With r2SCAN+rVV10, we obtain for CHF3 on the bare copper (111) surface (undissociated, 1.14 molecules/nm²) a shortest nonbonded distance from adsorbate F to surface Cu of 3.03 Å, a largest change in C-F bond length on adsorption of -0.006 Å and a largest change in C-H bond length on adsorption of 0.003 Å.